Simulation summary

Crystal & Symmetry & System & Theory & Result \\
\hline
ZrTiNb2N4 & P3m1 & neutral Ti vacancy, 32-atom cell, from the pure elements & PET-OMat-S (machine-learned potential) & defect formation energy 3.5 eV \\
reidite (zirconium silicate) & #88 & Be$_{Si}$ center, 1 in 4 & PBEsol+SOC & net spin moment of the cell 2 μB; largest spin moment on one atom 0.477 μB; largest orbital moment on one atom, in size 0.003 μB \\